Q: What does MS-B86bl give for ReFe9Ge8 (P-62m) (widely separated impurity pair)?
A: The mean density of states in a window of roughly ±0.4 eV centred on EF is 0.658 states/eV per atom, the degree of spin polarisation around EF is -21.54 %, the net spin magnetisation per cell is 29.5 Bohr magnetons and the highest spin moment of any atom is 1.820 Bohr magnetons.

Task: estimate the DFT-PBEsol result for Al4NiRh2Ru (P4mm).
Answer: mean density of states in a window of roughly ±0.4 eV centred on EF 0.314 states/eV per atom

Task: estimate the DFT-PBEsol result for the Pb5SSe3Te(100) surface (I4mm) (d_slab = 8.7 Å).
Answer: γ_surf 0.31 J/m²

Task: estimate the vdW-DF3-opt1 result for a neutral Ga vacancy in GaIr3La2 (R-3m) (24-atom supercell, referenced to the pure elements) (remark: doubtful: it includes the strain energy of another functional's geometry).
Answer: E_form 2.78 eV

Task: estimate the DFT-PBEsol result for MoTa2AlC3 (Cm).
Answer: volume 11.4 Å³ per atom

Task: estimate the DFT (r2SCAN) result for the Co3Mn3Si2(11-20) surface (R3m) (d_slab = 9.8 Å).
Answer: γ_surf 1.90 J/m²

Q: What does rev-vdW-DF2 give for the Nb2CSi(11-20) surface (P63/mmc) (d_slab = 8.0 Å)?
A: The computed band-gap energy is 0.00 eV.

Task: estimate the hybrid DFT (HSE06) result for Sr2AlGeAs (P21/m).
Answer: ΔHf -0.78 eV atom⁻¹